First-principles data

According to PBEsol ΔSCF on r2SCAN+rVV10 geometries, an F atom (in FS; bonded to S) of reacted SF4 (split into FS (on Co and Si) and 3 × F (on Si)) on bare CoSi2(111), ending in a Si-Co-Si trilayer (coverage 0.91 per nm²) (remark: its lab check passed, but had no case like this; other products may be lower) has a core-level F 1s binding energy (from the Fermi level, calibrated to one measured line) of 684.40 eV.

At the r2SCAN ΔSCF on r2SCAN+rVV10 geometries level, an F atom (bonded to Ir of the surface; accepting an H bond from O) of reacted HF (split into F (on Ir) and H (on O)) on Ir(111) surface with a 1/4 ML (2×2) oxygen overlayer in fcc hollow sites (adsorbate coverage of 0.98 per nm²) (remark: its lab check passed, but had no case like this; other products may be lower) shows a core-level F 1s binding energy (from the Fermi level, calibrated to one measured line) of 682.42 eV.

According to HSE06 ΔSCF on r2SCAN+rVV10 geometries, an F atom (bonded to Si of the surface) of reacted BF3 (split into BF2 (on O) and F (on Si)) on dehydrated a-SiO₂ (strained, exposed Si sites, 1.4 free OH nm⁻²) (adsorbate coverage of 0.69 per nm²) (remark: its lab check passed, but had no case like this; one small patch, and a learned potential made the glass; the surface is metastable, as it has a lower form; other products may be lower) has a core-level F 1s binding energy (from the vacuum level of the adsorbate-free surface, calibrated to one measured line) of 692.70 eV.

According to HSE06 ΔSCF on r2SCAN+rVV10 geometries, an F atom (in F4S, which has no bond to the surface; bonded to S; F-S 1.56 Å; one of 2 alike) of reacted SF6 (split into F4S (with no bond to the surface) and 2 × F (on Si)) on Si(100)-(2×1), with one H on each dimer atom (coverage 0.85 per nm²) (remark: its lab check passed, but had no case like this; other products may be lower; less sure, as electrons probably drifted into a level that the hole pulls down) has a core-level F 1s binding energy (from the vacuum level of the adsorbate-free surface, calibrated to one measured line) of 693.15 eV.